{"compound": "rhombohedral GaInO4Zn", "space_group": "R3m", "system": "Pt_Ga, ordered structure, charge state -1, off-center Pt", "method": "r²SCAN", "Pt off-site displacement Δr [angstrom]": 0.51}